According to WC, Ba2GaSbO6 [#123] has a calculated band-gap energy of 0.00 eV. According to DFT (PBE), PtSn2 [#157] (at the lattice parameters of PtBi2) has a calculated band-gap energy of 0.00 eV. At the HSE06@PBE level, CdZnTe2 [#115] (-1% biaxial strain parallel to (001)) shows a calculated band-gap energy of 1.46 eV. At the revTPSS level, In5AlN6 [#146] (remark: doubtful: the gap is so narrow that the bands may be crossed or inverted) shows a calculated band-gap energy of 0.06 eV. At the GW (G0W0@PBE) level, HfSnO4 [P-4m2] shows a calculated band-gap energy of 3.08 eV. According to PBE+SOC, SrSnSb [#146] has a calculated band-gap energy of 0.00 eV. At the DFT (PBEsol) level, zirconium disulphide [#29] (under 7.5 GPa) shows a calculated band-gap energy of 0.62 eV. In the lab, ZrS2 (P-3m1) shows a band gap of 1.68 eV (n-type). At the rSCAN level, Sc2AlP3 [#187] (at the lattice parameters of Sc2AlAs3) shows a calculated band-gap energy of 0.00 eV. At the DFT (PBEsol) level, GeSi2O6 [#21] (+2.4% biaxial strain parallel to (100)) shows a calculated band-gap energy of 4.29 eV. According to DFT (PBE), BAlAsSb [Pmm2] (on the lattice of BAlPSb) has a calculated band-gap energy of 0.00 eV. At the DFT (PBEsol) level, MgZnAl4O8 [F-43m] (+3.6% biaxial strain in the (001) plane, other dimensions held) shows a calculated band-gap energy of 3.78 eV. According to DFT (PBEsol), Nb3CS2 [#164] (under 3 GPa) has a calculated band-gap energy of 0.00 eV. According to GW (G0W0@LDA), Sc2InN3 [P-3m1] has a calculated band-gap energy of 2.16 eV. According to HSEsol, BaSrTi2O6 [R3m] (+2% biaxial strain in the (0001) plane) has a calculated band-gap energy of 3.64 eV. Measurements on Ba0.5Sr0.5TiO3 (alloy, Pm-3m) find an optical gap of 3.05 eV (film, spin-coated at 5500 rpm on Si(100), annealed 850 C, reflectance Tauc plot). At the DFT (PBE) level, ZrSnSe4 [P-4m2] shows a calculated band-gap energy of 0.00 eV. According to HSE06@PBE, WMo3S4Se4 [#6] (-3% biaxial strain parallel to (001)) has a calculated band-gap energy of 1.31 eV.